{"compound": "NbHfSTe3", "space_group": "P3m1", "method": "HSE06", "remark": "doubtful: it includes the strain energy of another functional's geometry", "formation energy [eV per atom]": -0.81}
{"compound": "Cs2TlAlCl6", "space_group": "Fm-3m, no. 225", "method": "PET-OMAD-S+D3(BJ) (machine-learned potential)", "formation energy [eV per atom]": -1.79}
{"compound": "HfTiVTe6", "space_group": "P3m1", "method": "LDA", "remark": "doubtful: it includes the strain energy of another functional's geometry", "formation energy [eV per atom]": -0.57}
{"compound": "AgGaTe2", "space_group": "I-42d", "measured": "formation enthalpy = -140.2 kJ/mol, or -0.3633 eV/atom", "method": "PET-MAD-S 1.6 (machine-learned potential)", "formation energy [eV per atom]": -0.35}
{"compound": "DyFe3B2", "space_group": "P6/mmm, no. 191", "method": "PBEsol", "formation energy [eV per atom]": -0.45}
{"compound": "BaSnV2O8", "space_group": "P-3m1, no. 164", "method": "WC", "formation energy [eV per atom]": -2.52}
{"compound": "Cs5CoSeO2", "space_group": "P4/mmm, no. 123", "method": "r2SCAN", "formation energy [eV per atom]": -1.24}
{"compound": "MgPt5Sn", "space_group": "P4/mmm, no. 123", "method": "rVV10", "formation energy [eV per atom]": -0.46}
{"compound": "Ge3Pb8C", "space_group": "P3m1, no. 156", "method": "LDA", "remark": "doubtful: it includes the strain energy of another functional's geometry", "formation energy [eV per atom]": 0.56}
{"compound": "BaNiC2O6", "space_group": "R-3m, no. 166", "method": "HSE06", "remark": "not the ground state; doubtful: it includes the strain energy of another functional's geometry", "formation energy [eV per atom]": -1.92}
{"compound": "V3Se2Te4", "space_group": "P3m1", "method": "rev-vdW-DF2", "formation energy [eV per atom]": -0.40}
{"compound": "Ta2IrNi8", "space_group": "C2/m, no. 12", "method": "optPBE-vdW", "remark": "doubtful: it includes the strain energy of another functional's geometry", "formation energy [eV per atom]": -0.26}
{"compound": "Ga5BP4Sb2", "space_group": "Pmm2", "method": "PET-OMat-S (machine-learned potential)", "formation energy [eV per atom]": -0.13}
{"compound": "Ag3Cu2NiIn2", "space_group": "R3m, no. 160", "method": "LDA", "formation energy [eV per atom]": 0.02}
{"compound": "Ru3PtPdNi7", "space_group": "Pmmm", "method": "PBEsol", "formation energy [eV per atom]": 0.17}
{"compound": "Nb2MoAl", "space_group": "Pm-3m, no. 221", "method": "r2SCAN", "formation energy [eV per atom]": -0.17}
{"compound": "Sc2ZrTaN4", "space_group": "P2/m, no. 10", "method": "RPA@r²SCAN", "formation energy [eV per atom]": -1.79}
{"compound": "ScB6As7", "space_group": "R3, no. 146", "method": "PET-OMat-S (machine-learned potential)", "formation energy [eV per atom]": 0.08}
{"compound": "PdNiSn", "space_group": "P-62m, no. 189", "method": "r²SCAN+rVV10", "formation energy [eV per atom]": -0.28}
{"compound": "C6H8O4", "space_group": "P-1", "method": "rVV10", "formation energy [eV per atom]": -0.52}
{"compound": "Ag5Al4", "space_group": "Immm, no. 71", "method": "HSE06", "remark": "doubtful: it includes the strain energy of another functional's geometry", "formation energy [eV per atom]": -0.01}
{"compound": "UAu2Si2", "space_group": "I4/mmm, no. 139", "method": "r2SCAN", "remark": "doubtful: it includes the strain energy of another functional's geometry", "formation energy [eV per atom]": -0.38}
{"compound": "HfAuAg", "space_group": "I4mm, no. 107", "method": "OFR2", "remark": "doubtful: it includes the strain energy of another functional's geometry", "formation energy [eV per atom]": -0.33}
{"compound": "BiAs5Se6Te3", "space_group": "P3m1, no. 156", "method": "r²SCAN+D3(BJ)", "formation energy [eV per atom]": -0.06}